Simulation summary

Within PBEsol, P2OS2 (Cmc21) is found to have a calculated Eg (direct) of 1.194 eV.

InAl₃N₄ (Amm2) was studied in HSE06, where its calculated Eg (direct) equals 3.169 eV.

In₂Al₃As₂Sb₃ (R3m) was studied in LC-ωPBE, where its calculated Eg (direct) equals 4.697 eV.

Within PBEsol, Lu₃TaO₇ (C222₁) is found to have a calculated Eg (direct) of 3.439 eV.

Within PBEsol, NaLi₂BiI₆ (R3) ((0001) in-plane biaxial strain of -1.5%) is found to have a calculated Eg (direct) of 2.686 eV.

lithium hafnium chloride (R3̄) (-3% axial strain in the [112̄0] direction) was studied in LDA, where its calculated Eg (direct) equals 4.051 eV.

In the lab, InS (β, orthorhombic) shows a smallest direct gap of 2.58 eV. indium monosulfide (P6₃/mmc) was studied in HSE06+D3, where its calculated Eg (direct) equals 1.776 eV.

Within HSE06, Sc₃InN₄ (Pmmm) ((010) in-plane biaxial strain of +2.4%) is found to have a calculated Eg (direct) of 1.761 eV.